Computed values

| compound | space group | case | theory | ΔE$_{f}$ [eV] |
|---|---|---|---|---|
| cubic intermetallic Li$_{2}$AgAl | F$\bar{4}$3m, no. 216 | neutral antisite silver on the aluminum sublattice, 32-atom cell, from the pure elements | PBEsol | 0.35 |
| trigonal ordered InTe$_{0.25}$Se$_{0.25}$S$_{0.5}$ | P3m1, no. 156 | neutral tellurium monovacancy, under -1.5% of biaxial strain in the (0001) plane (on the ordered crystal's own axes), 32-atom cell, from the pure elements | PET-OMAD-S+D3(BJ) (machine-learned potential) | 1.24 |
| Li2CdZnP2 | R3m | neutral Zn vacancy, 24-atom cell, from the pure elements | PET-OMat-S (machine-learned potential) | 2.36 |
| trigonal lithium indium telluride LiInTe$_{2}$ | P3m1, no. 156 | neutral tellurium monovacancy (next to 1 In and 3 Li), 36-atom cell, from the pure elements | PBEsol | 0.78 |